1. added Ti atom in a-W64B20N16, initially placed in the largest voids and relaxed, averaged over sites: DFT (r2SCAN) (remark: a learned potential made the glass) atoms-in-molecules (AIM) charge on Ti at the saddle of the easiest diffusion jump 1.47 e, atomic volume of Ti from Bader analysis, saddle point of the easiest hop 9.2 Å³, Ti magmom at the transition state of the easiest hop 0 μ_B, distance from Ti to its nearest atom at the easiest hop's saddle 1.99 angstrom
2. molybdenum disilicide (space group I4/mmm), vacancy-assisted Os migration, substitutional on the Mo site, paired with a Mo vacancy, chemical potentials limited by the elemental phases or spontaneous vacancy formation, competing compounds neglected: RPBE on r2SCAN geometries (remark: the same calculation in r2SCAN missed its lab check; may not be converged with the cell's size; an upper bound; diffusion in real samples may be far faster) activation energy for diffusion including vacancy formation in the molybdenum-rich limit 9.21 eV, activation energy for diffusion including vacancy formation in the silicon-rich limit 7.83 eV